Calculated properties

Calculations on the O atom (of those within 4 Å) whose 1s level changes most at an O vacancy (charge +2) in amorphous In-Ga-Zn-O (In:Ga:Zn = 4:1:1) with LAK with a full core hole on r2SCAN geometries (remark: such values missed their lab check; a learned potential made the glass; some sites include a lasting rearrangement of the glass) yield a centroid of the O K-edge absorption (over 528 to 548 eV, with 1 eV broadening, calibrated to ZnO's measured peak, mean over the 3 sites where it's bonded to 2 In, 1 Ga and 1 Zn) of 538.34 eV, a centroid of the O K-edge absorption (over 528 to 548 eV, with 1 eV broadening, calibrated to ZnO's measured peak, mean over the 3 sites where it's bonded to 3 In) of 538.12 eV, a shift of the onset of the O K-edge absorption (relative to the same atom without the defect, mean over 16 sites) of -0.32 eV, a shift of the onset of the O K-edge absorption (relative to the same atom without the defect, lowest of 16 sites) of -1.53 eV, a shift of the onset of the O K-edge absorption (relative to the same atom without the defect, highest of 16 sites) of 0.39 eV and a scatter (1σ) of the shift of the onset of the O K-edge absorption (over 16 sites) of 0.43 eV.